Computed values

We ran RPBE on r2SCAN geometries on rhodium diffusing interstitially in diniobium nitride (Nb₂N) (P3̄1m) (remark: not checked against measurements; a lower, disordered structure isn't counted) and found that its barrier to migration parallel to the (001) plane is 0.67 eV, its Em (3D) is 1.69 eV and its solution energy at the highest saddle point, relative to bulk Rh is 5.81 eV.